[DFT (r2SCAN)] a-InGaZnO₄ (low density, 5.24 g/cc), O atom (bonded to 1 In and 2 Ga; to 2 In and 2 Ga without the defect; 3.05 Å from the defect) at an O vacancy holding one H (charge +1; as H on metal; the missing O was bonded to 2 In and 2 Zn; nearest metals In at 2.2 Å, Zn at 2.3 Å, Zn at 3.2 Å, In at 3.3 Å and Ga at 3.5 Å) (remark: not checked against measurements; a learned potential made the glass; includes a lasting rearrangement of the glass; without the cell's charged background, about 0.2 eV higher per unit of positive charge; with the core hole its sign may differ): initial-state O 1s binding-energy shift (relative to its element's mean in the defect-free film) = 0.58 eV, initial-state O 1s binding-energy shift (relative to the same atom without the defect) = 0.03 eV